Computed values

Sn₂AuZr₆ (P31m), neutral Snᵢ defect, 27-atom cell, from the pure elements by r2SCAN -> E_f 2.09 eV
AlInPAs (P4̄m2), neutral As_P defect, 32-atom cell, from the pure elements by r2SCAN -> E_f 0.10 eV